Formula & Case & Functional & Result \\
\hline
B4 zinc monoxide & substitutional gold on the zinc site, charge 0, spin 1/2, about Cs symmetry, nucleus: O with 3 Zn at 1.97 to 1.98 Å and 1 Au at 2.25 Å, 2.25 Å from the atom with the most spin & DFT-HSE06 & net p spin on the atom (in its PAW sphere) 0.195 electrons \\
alpha-aluminum(III) oxide & substitutional phosphorus on the aluminum site & DFT-HSE06 & distance from the P atom to its nearest neighbour, O (charge +2) 1.68 Å; displacement of the P atom from the lattice site (charge +2) 0.11 Å; distance from the P atom to its nearest neighbour, O (charge 0) 1.71 Å; displacement of the P atom from the lattice site (charge 0) 0.27 Å; distance from the P atom to its nearest neighbour, O (charge -1) 1.88 Å; displacement of the P atom from the lattice site (charge -1) 0.63 Å \\